DFT results

With GGA-PBE, we obtain for cubic perovskite F3KNi (space group Pm-3m) (biaxial ε∥ = +1.5%, (001) plane) (remark: not the ground state) a largest spin moment on one atom of 1.677 μB, an energy relative to the unstrained cell of 2.659 meV/atom and a mean in-plane stress, positive in tension of 2.094 GPa. In the lab, unstrained F3KNi (perovskite, Pm-3m) shows an ordered moment of 2.2 μB (for Ni).
Calculations on Al4CdCuO8 (space group F-43m) with r²SCAN yield a largest spin moment on one atom of 0.634 μB.
Calculations on NaCdFeF6 (space group P321) with PBE+U yield a largest spin moment on one atom of 4.430 μB.
Calculations on CdMn3S4 (space group P-3m1) (at 1.5 gigapascals) with GGA-PBEsol yield a largest spin moment on one atom of 4.273 μB.
With GGA-PBE, we obtain for Ga2MoNiV (space group Cmce) a largest spin moment on one atom of 0.000 μB.
With r²SCAN, we obtain for Cs2FeO8S2 (space group R-3m) a largest spin moment on one atom of 3.710 μB.
With HSE, we obtain for ordered MnS0.5Te0.5 (space group Pm) (+1.5% [100] uniaxial strain, lateral dimensions fixed) a largest spin moment on one atom of 4.297 μB.
With PBE+D3(BJ), we obtain for ReS3SeTi (space group P3m1) a largest spin moment on one atom of 0.396 μB.